PET-OMAD-S (machine-learned potential) predicts that Sn<sub>3</sub>Ge<sub>3</sub>Se<sub>3</sub>Te<sub>2</sub>S [Amm2, #38] (remark: doubtful: the cell and its end members may not have kept one structure) has an energy of mixing ΔE<sub>mix</sub> (reference states: SnGeSeTe and SnGeSeS, both in space group Amm2) of 13.63 meV/atom.
r²SCAN gives Sn<sub>3</sub>Ge<sub>3</sub>Se<sub>3</sub>TeS<sub>2</sub> [Amm2, #38] (remark: doubtful: it includes the strain energy of another functional's geometry) an energy of mixing ΔE<sub>mix</sub> (reference states: SnGeSeTe and SnGeSeS, both in space group Amm2) of 6.593 meV/atom.